Simulation summary

Compound	Symmetry	Case	Theory	Formation energy [eV per atom]
orthorhombic RbEuBr₃	Pnma	-	r²SCAN+rVV10	-2.19
monoclinic Fe₉NbO₁₆	Pc	-	r²SCAN+U	-1.83
LaPtAl2	Cmcm	-	DFT (PBE)	-0.93
hexagonal Nb₂C₂H	P6₃/mmc	-	r2SCAN meta-GGA	-0.28
RbNbOF4	C2	-	r2SCAN meta-GGA	-3.29
orthorhombic LuBiO₃	Ccc2	-	r²SCAN+rVV10	-2.49
MgZnS2	Pna21	-	r²SCAN+rVV10	-1.30
monoclinic CsAg₂F₅	C2/c	-	r²SCAN+rVV10	-1.78
orthorhombic Lu₂Ni₂Zn	Immm	-	r2SCAN meta-GGA	-0.49
Sr4Ag2C6Se5	P-1	-	r²SCAN+rVV10	-1.09
NaCo2O4H	P-3m1	no spin	r2SCAN meta-GGA	-1.41
K2ZnF4	I4/mmm	-	HSE06 hybrid DFT	-2.74